{"formula": "Ba2HN", "sg": "R-3m, No. 166", "xc": "r2SCAN+rVV10", "density [g cm⁻³]": 5.11, "energy above the lowest-energy combination of other phases [meV atom⁻¹]": 19, "crystal binding energy relative to isolated atoms [eV atom⁻¹]": 3.61}